Simulation summary

Mg3 Pt3 Zn2 [Immm] / HSE (remark: doubtful: it includes the strain energy of another functional's geometry) / formation energy -0.78 eV/atom
Ge1 Ni1 Sn2 Sr1 [I4mm] / PBEsol+SOC / density of states within about 0.2 eV of the Fermi level 0.304 states/eV per atom
Mn2B2Ge [Cmmm] / GGA-PBEsol / volume 9.1 Å³/atom
Co4 Pd1 [I4/m] / PET-OMat-S (machine-learned potential) / lowest optical phonon at the zone centre (negative if imaginary) 157.8 cm⁻¹
Ag2 Cu5 Ni1 [Pmmm] / DFT-LDA (remark: doubtful: it includes the strain energy of another functional's geometry) / formation energy 0.16 eV/atom
Na2O [Fd-3m], +1% biaxial strain in the (111) plane / r2SCAN+D3(BJ)-ATM / energy relative to the unstrained cell 0.492 meV/atom / mean in-plane stress, positive in tension 0.197 GPa
C₄H₁₀F₄GeS₂ [P2₁/c], at p = 4.5 GPa / r2SCAN+D3(BJ) / calculated band gap 5.07 eV
Co1 Ni1 Zn1 Zr1 [F222] / AM05 / density of states within about 0.2 eV of the Fermi level 0.666 states/eV per atom / mean Fermi velocity 3.173 10⁵ m/s